Simulation summary

When orthorhombic zirconium niobium carbide ZrNb2C2 in No. 71 is calculated with phonons alone in r²SCAN, at 300 K, the r2SCAN electron mean free path at room temperature, including any spin-orbit correction is 10.3 nm and the intrinsic (phonon-limited) resistivity ρ at room temperature is 17.57 μΩ-cm. We ran the Boltzmann equation for a metal (on r²SCAN's electron-phonon coupling, with PBEsol's spin-orbit correction) on alpha-Ta2C in No. 164 and found that its r2SCAN electron mean free path at room temperature, including any spin-orbit correction is 14.9 nm, its intrinsic (phonon-limited) resistivity ρ at room temperature is 26.60 μΩ-cm, its r2SCAN resistivity of a square wire of width 8 nm at room temperature, including any spin-orbit correction is 57.2 μΩ-cm, its Drude relaxation time at room temperature (r2SCAN, with any spin-orbit correction) is 24.7 fs, its ρ_max/ρ_min over directions (r2SCAN, SOC-corrected where applicable) is 1.39 and its minimum over directions of the phonon-limited resistivity ρ at room temperature (r2SCAN, with SOC correction if any) is 21.60 μΩ-cm. In the lab, it shows a resistivity of 49 μΩ cm (293 K). When LiSc2Mg8 in C2/m is calculated with phonons alone in r²SCAN, at 300 K, the r2SCAN electron mean free path at room temperature, including any spin-orbit correction is 7.6 nm and the resistivity due to phonon scattering at room temperature, calculated with the r2SCAN functional and any correction for spin-orbit interaction is 24.73 μΩ-cm. When hexagonal palladium boride Pd7B3 in No. 186 is calculated with phonons alone in r²SCAN, at 300 K, the r2SCAN electron mean free path at room temperature, including any spin-orbit correction is 5.7 nm and the intrinsic (phonon-limited) resistivity ρ at room temperature is 37.51 μΩ-cm. We ran phonons alone in r²SCAN, at 300 K on B2 ScZn in No. 221 and found that its r2SCAN electron mean free path at room temperature, including any spin-orbit correction is 5.5 nm and its intrinsic (phonon-limited) resistivity ρ at room temperature is 20.49 μΩ-cm. We ran the Boltzmann equation for a metal (on r²SCAN's electron-phonon coupling, with PBEsol's spin-orbit correction) on trigonal strontium lanthanum telluride SrLa2Te3 in No. 164 and found that its r2SCAN electron mean free path at room temperature, including any spin-orbit correction is 5.3 nm, its intrinsic (phonon-limited) resistivity ρ at room temperature is 70.61 μΩ-cm, its r2SCAN resistivity of a square wire of width 8 nm at room temperature, including any spin-orbit correction is 74.8 μΩ-cm, its Drude relaxation time at room temperature (r2SCAN, with any spin-orbit correction) is 10.6 fs, its ρ_max/ρ_min over directions (r2SCAN, SOC-corrected where applicable) is 5.76 and its minimum over directions of the phonon-limited resistivity ρ at room temperature (r2SCAN, with SOC correction if any) is 51.16 μΩ-cm. We ran phonons alone in r²SCAN, at 300 K on trigonal palladium indium selenide Pd2InSe3 in No. 164 and found that its r2SCAN electron mean free path at room temperature, including any spin-orbit correction is 5.3 nm and its intrinsic (phonon-limited) resistivity ρ at room temperature is 62.02 μΩ-cm. We ran phonons alone in r²SCAN, at 300 K on tetragonal La3Ni2Si2N3 in No. 139 and found that its r2SCAN electron mean free path at room temperature, including any spin-orbit correction is 6.8 nm and its resistivity due to phonon scattering at room temperature, calculated with the r2SCAN functional and any correction for spin-orbit interaction is 27.24 μΩ-cm. We ran the Boltzmann equation for a metal (on r²SCAN's electron-phonon coupling, with PBEsol's spin-orbit correction) on cubic thorium nitride Th4N in No. 221 and found that its r2SCAN electron mean free path at room temperature, including any spin-orbit correction is 5.9 nm, its intrinsic (phonon-limited) resistivity ρ at room temperature is 27.64 μΩ-cm, its r2SCAN resistivity of a square wire of width 8 nm at room temperature, including any spin-orbit correction is 47.0 μΩ-cm, its Drude relaxation time at room temperature (r2SCAN, with any spin-orbit correction) is 9.3 fs, its ρ_max/ρ_min over directions (r2SCAN, SOC-corrected where applicable) is 1.00 and its minimum over directions of the phonon-limited resistivity ρ at room temperature (r2SCAN, with SOC correction if any) is 27.64 μΩ-cm. We ran phonons alone in r²SCAN, at 300 K on orthorhombic yttrium zirconium nitride YZr2N3 in No. 71 and found that its r2SCAN electron mean free path at room temperature, including any spin-orbit correction is 6.0 nm and its resistivity due to phonon scattering at room temperature, calculated with the r2SCAN functional and any correction for spin-orbit interaction is 17.59 μΩ-cm. When trigonal Pt-Au compound Pt2Au in No. 164 is calculated with the Boltzmann equation for a metal (on r²SCAN's electron-phonon coupling, with PBEsol's spin-orbit correction), the r2SCAN electron mean free path at room temperature, including any spin-orbit correction is 7.2 nm, the intrinsic (phonon-limited) resistivity ρ at room temperature is 12.43 μΩ-cm, the r2SCAN resistivity of a square wire of width 8 nm at room temperature, including any spin-orbit correction is 18.4 μΩ-cm, the Drude relaxation time at room temperature (r2SCAN, with any spin-orbit correction) is 10.7 fs, the ρ_max/ρ_min over directions (r2SCAN, SOC-corrected where applicable) is 1.13 and the minimum over directions of the phonon-limited resistivity ρ at room temperature (r2SCAN, with SOC correction if any) is 11.96 μΩ-cm. When MgAg2 in Cmcm is calculated with phonons alone in r²SCAN, at 300 K, the r2SCAN electron mean free path at room temperature, including any spin-orbit correction is 24.0 nm and the resistivity due to phonon scattering at room temperature, calculated with the r2SCAN functional and any correction for spin-orbit interaction is 4.19 μΩ-cm. When monoclinic indium telluride In5Te6 in No. 12 is calculated with the Boltzmann equation for a metal (on r²SCAN's electron-phonon coupling, with PBEsol's spin-orbit correction), the r2SCAN electron mean free path at room temperature, including any spin-orbit correction is 8.0 nm, the resistivity due to phonon scattering at room temperature, calculated with the r2SCAN functional and any correction for spin-orbit interaction is 38.81 μΩ-cm, the r2SCAN resistivity of a square wire of width 8 nm at room temperature, including any spin-orbit correction is 68.5 μΩ-cm, the Drude relaxation time at room temperature (r2SCAN, with any spin-orbit correction) is 8.5 fs, the ρ_max/ρ_min over directions (r2SCAN, SOC-corrected where applicable) is 1.29 and the minimum over directions of the phonon-limited resistivity ρ at room temperature (r2SCAN, with SOC correction if any) is 33.62 μΩ-cm. We ran phonons alone in r²SCAN, at 300 K on orthorhombic titanium zinc oxide Ti3ZnO in No. 63 and found that its r2SCAN electron mean free path at room temperature, including any spin-orbit correction is 3.2 nm and its resistivity due to phonon scattering at room temperature, calculated with the r2SCAN functional and any correction for spin-orbit interaction is 44.82 μΩ-cm. We ran the Boltzmann equation for a metal (on r²SCAN's electron-phonon coupling, with PBEsol's spin-orbit correction) on cubic Ba-Hg compound BaHg in No. 221 and found that its r2SCAN electron mean free path at room temperature, including any spin-orbit correction is 6.3 nm, its resistivity due to phonon scattering at room temperature, calculated with the r2SCAN functional and any correction for spin-orbit interaction is 27.37 μΩ-cm, its r2SCAN resistivity of a square wire of width 8 nm at room temperature, including any spin-orbit correction is 38.9 μΩ-cm, its electron mean free time in the Drude model at room temperature is 8.67 fs, its ρ_max/ρ_min over directions (r2SCAN, SOC-corrected where applicable) is 1.00 and its minimum over directions of the phonon-limited resistivity ρ at room temperature (r2SCAN, with SOC correction if any) is 27.37 μΩ-cm. When tetragonal TiGeSb in No. 129 is calculated with the Boltzmann equation for a metal (on r²SCAN's electron-phonon coupling, with PBEsol's spin-orbit correction), the r2SCAN electron mean free path at room temperature, including any spin-orbit correction is 7.2 nm, the resistivity due to phonon scattering at room temperature, calculated with the r2SCAN functional and any correction for spin-orbit interaction is 26.63 μΩ-cm, the r2SCAN resistivity of a square wire of width 8 nm at room temperature, including any spin-orbit correction is 39.1 μΩ-cm, the Drude relaxation time at room temperature (r2SCAN, with any spin-orbit correction) is 11.7 fs, the ratio of the resistivity along the least conductive direction to that along the most conductive is 3.74 and the ρel-ph (T = 300 K, lowest-resistivity direction) is 20.13 μΩ-cm. When orthorhombic niobium carbide Nb3C in No. 59 is calculated with phonons alone in r²SCAN, at 300 K, the r2SCAN electron mean free path at room temperature, including any spin-orbit correction is 6.3 nm and the intrinsic (phonon-limited) resistivity ρ at room temperature is 26.39 μΩ-cm. When orthorhombic Hf2BN in No. 63 is calculated with the Boltzmann equation for a metal (on r²SCAN's electron-phonon coupling, with PBEsol's spin-orbit correction), the r2SCAN electron mean free path at room temperature, including any spin-orbit correction is 7.8 nm, the resistivity due to phonon scattering at room temperature, calculated with the r2SCAN functional and any correction for spin-orbit interaction is 26.39 μΩ-cm, the r2SCAN resistivity of a square wire of width 8 nm at room temperature, including any spin-orbit correction is 35.4 μΩ-cm, the Drude relaxation time at room temperature (r2SCAN, with any spin-orbit correction) is 10.7 fs, the ρ_max/ρ_min over directions (r2SCAN, SOC-corrected where applicable) is 1.48 and the minimum over directions of the phonon-limited resistivity ρ at room temperature (r2SCAN, with SOC correction if any) is 20.73 μΩ-cm. We ran the Boltzmann equation for a metal (on r²SCAN's electron-phonon coupling, with PBEsol's spin-orbit correction) on tetragonal yttrium silver antimonide YAgSb2 in No. 129 and found that its r2SCAN electron mean free path at room temperature, including any spin-orbit correction is 9.8 nm, its resistivity due to phonon scattering at room temperature, calculated with the r2SCAN functional and any correction for spin-orbit interaction is 28.79 μΩ-cm, its r2SCAN resistivity of a square wire of width 8 nm at room temperature, including any spin-orbit correction is 47.9 μΩ-cm, its Drude relaxation time at room temperature (r2SCAN, with any spin-orbit correction) is 10.6 fs, its ratio of the resistivity along the least conductive direction to that along the most conductive is 6.32 and its ρel-ph (T = 300 K, lowest-resistivity direction) is 20.71 μΩ-cm. When orthorhombic scandium silicide Sc5Si6 in No. 65 is calculated with phonons alone in r²SCAN, at 300 K, the r2SCAN electron mean free path at room temperature, including any spin-orbit correction is 8.7 nm and the resistivity due to phonon scattering at room temperature, calculated with the r2SCAN functional and any correction for spin-orbit interaction is 25.03 μΩ-cm. We ran the Boltzmann equation for a metal (on r²SCAN's electron-phonon coupling, with PBEsol's spin-orbit correction) on orthorhombic Ca-Rh-Sn compound CaRhSn2 in No. 63 and found that its r2SCAN electron mean free path at room temperature, including any spin-orbit correction is 9.9 nm, its resistivity due to phonon scattering at room temperature, calculated with the r2SCAN functional and any correction for spin-orbit interaction is 20.60 μΩ-cm, its r2SCAN resistivity of a square wire of width 8 nm at room temperature, including any spin-orbit correction is 30.1 μΩ-cm, its electron mean free time in the Drude model at room temperature is 14.1 fs, its ρ_max/ρ_min over directions (r2SCAN, SOC-corrected where applicable) is 1.89 and its minimum over directions of the phonon-limited resistivity ρ at room temperature (r2SCAN, with SOC correction if any) is 15.17 μΩ-cm. When orthorhombic Ta-W compound TaW in No. 65 is calculated with the Boltzmann equation for a metal (on r²SCAN's electron-phonon coupling, with PBEsol's spin-orbit correction), the r2SCAN electron mean free path at room temperature, including any spin-orbit correction is 9.6 nm, the resistivity due to phonon scattering at room temperature, calculated with the r2SCAN functional and any correction for spin-orbit interaction is 8.16 μΩ-cm, the r2SCAN resistivity of a square wire of width 8 nm at room temperature, including any spin-orbit correction is 15.4 μΩ-cm, the electron mean free time in the Drude model at room temperature is 10.7 fs, the ρ_max/ρ_min over directions (r2SCAN, SOC-corrected where applicable) is 1.02 and the minimum over directions of the phonon-limited resistivity ρ at room temperature (r2SCAN, with SOC correction if any) is 8.08 μΩ-cm. When cubic Laves phase CaPt2 is calculated with the Boltzmann equation for a metal (on r²SCAN's electron-phonon coupling, with PBEsol's spin-orbit correction), the r2SCAN electron mean free path at room temperature, including any spin-orbit correction is 5.0 nm, the resistivity due to phonon scattering at room temperature, calculated with the r2SCAN functional and any correction for spin-orbit interaction is 30.88 μΩ-cm, the r2SCAN resistivity of a square wire of width 8 nm at room temperature, including any spin-orbit correction is 49.9 μΩ-cm, the Drude relaxation time at room temperature (r2SCAN, with any spin-orbit correction) is 8.7 fs, the ratio of the resistivity along the least conductive direction to that along the most conductive is 1.00 and the ρel-ph (T = 300 K, lowest-resistivity direction) is 30.88 μΩ-cm. When orthorhombic Hf-V-Ir compound HfVIr in No. 74 is calculated with the Boltzmann equation for a metal (on r²SCAN's electron-phonon coupling, with PBEsol's spin-orbit correction), the r2SCAN electron mean free path at room temperature, including any spin-orbit correction is 5.0 nm, the intrinsic (phonon-limited) resistivity ρ at room temperature is 29.11 μΩ-cm, the r2SCAN resistivity of a square wire of width 8 nm at room temperature, including any spin-orbit correction is 36.9 μΩ-cm, the Drude relaxation time at room temperature (r2SCAN, with any spin-orbit correction) is 11.4 fs, the ρ_max/ρ_min over directions (r2SCAN, SOC-corrected where applicable) is 1.55 and the minimum over directions of the phonon-limited resistivity ρ at room temperature (r2SCAN, with SOC correction if any) is 25.36 μΩ-cm. When hexagonal molybdenum cadmium carbide Mo2CdC in No. 194 is calculated with phonons alone in r²SCAN, at 300 K, the r2SCAN electron mean free path at room temperature, including any spin-orbit correction is 3.0 nm and the intrinsic (phonon-limited) resistivity ρ at room temperature is 42.57 μΩ-cm. When rhombohedral scandium indium telluride ScIn2Te4 in No. 166 is calculated with the Boltzmann equation for a metal (on r²SCAN's electron-phonon coupling, with PBEsol's spin-orbit correction), the r2SCAN electron mean free path at room temperature, including any spin-orbit correction is 2.1 nm, the resistivity due to phonon scattering at room temperature, calculated with the r2SCAN functional and any correction for spin-orbit interaction is 191.11 μΩ-cm, the r2SCAN resistivity of a square wire of width 8 nm at room temperature, including any spin-orbit correction is 192.6 μΩ-cm, the Drude relaxation time at room temperature (r2SCAN, with any spin-orbit correction) is 4.9 fs, the ρ_max/ρ_min over directions (r2SCAN, SOC-corrected where applicable) is 1.39 and the minimum over directions of the phonon-limited resistivity ρ at room temperature (r2SCAN, with SOC correction if any) is 155.23 μΩ-cm. When hexagonal Dy-Cd compound DyCd2 in No. 191 is calculated with phonons alone in r²SCAN, at 300 K, the r2SCAN electron mean free path at room temperature, including any spin-orbit correction is 4.7 nm and the intrinsic (phonon-limited) resistivity ρ at room temperature is 29.03 μΩ-cm. We ran the Boltzmann equation for a metal (on r²SCAN's electron-phonon coupling, with PBEsol's spin-orbit correction) on tetragonal Rh-Pt compound Rh5Pt2 in No. 139 and found that its r2SCAN electron mean free path at room temperature, including any spin-orbit correction is 5.0 nm, its resistivity due to phonon scattering at room temperature, calculated with the r2SCAN functional and any correction for spin-orbit interaction is 10.93 μΩ-cm, its r2SCAN resistivity of a square wire of width 8 nm at room temperature, including any spin-orbit correction is 13.2 μΩ-cm, its Drude relaxation time at room temperature (r2SCAN, with any spin-orbit correction) is 9.0 fs, its ratio of the resistivity along the least conductive direction to that along the most conductive is 1.50 and its ρel-ph (T = 300 K, lowest-resistivity direction) is 9.72 μΩ-cm. We ran phonons alone in r²SCAN, at 300 K on VRh3 in Pm-3m and found that its r2SCAN electron mean free path at room temperature, including any spin-orbit correction is 10.2 nm and its resistivity due to phonon scattering at room temperature, calculated with the r2SCAN functional and any correction for spin-orbit interaction is 10.46 μΩ-cm. When rhombohedral lanthanum thorium nitride LaThN2 in No. 166 is calculated with the Boltzmann equation for a metal (on r²SCAN's electron-phonon coupling, with PBEsol's spin-orbit correction), the r2SCAN electron mean free path at room temperature, including any spin-orbit correction is 6.5 nm, the intrinsic (phonon-limited) resistivity ρ at room temperature is 24.16 μΩ-cm, the r2SCAN resistivity of a square wire of width 8 nm at room temperature, including any spin-orbit correction is 42.7 μΩ-cm, the Drude relaxation time at room temperature (r2SCAN, with any spin-orbit correction) is 8.7 fs, the ρ_max/ρ_min over directions (r2SCAN, SOC-corrected where applicable) is 1.04 and the minimum over directions of the phonon-limited resistivity ρ at room temperature (r2SCAN, with SOC correction if any) is 23.86 μΩ-cm. We ran phonons alone in r²SCAN, at 300 K on hexagonal molybdenum boride Mo7B3 in No. 186 and found that its r2SCAN electron mean free path at room temperature, including any spin-orbit correction is 1.5 nm and its intrinsic (phonon-limited) resistivity ρ at room temperature is 131.37 μΩ-cm. We ran phonons alone in r²SCAN, at 300 K on Ti2Si in I4/mcm and found that its r2SCAN electron mean free path at room temperature, including any spin-orbit correction is 8.9 nm and its resistivity due to phonon scattering at room temperature, calculated with the r2SCAN functional and any correction for spin-orbit interaction is 25.66 μΩ-cm.